GGA-PBE gives Ta₃W₂Ru₅ in P2/m (external pressure of 16 GPa) a cell volume per atom of 14.8 A^3/atom.
MACE-MPA-0 (machine-learned potential) predicts that ordered BeZnS₀.₅Te₁.₅ in Cm (+1% (001) biaxial strain) has a cell volume per atom of 23.9 A^3/atom.
MACE-MPA-0 (machine-learned potential) predicts that SnTeO₄ in Pnma has a cell volume per atom of 19.7 A^3/atom.
PBE+D3(BJ) predicts that SbNbSe₂Te₂ in P6̄m2 has a cell volume per atom of 24.2 A^3/atom.